interstitially incorporated H close to where an amorphous Al₂O₃ film meets bixbyite-phase In₂O₃(001), 0.9 Å into the bixbyite In2O3 from interface 1, bonded to 1 O at charge +1, bonded to 1 Al + 1 In at charge -1 / HSE06 (remark: one site in one model; shallow levels aren't counted; includes a wider rearrangement of the stack; its depth differs with its charge) / stable charge across the gap of bixbyite In2O3: 1 e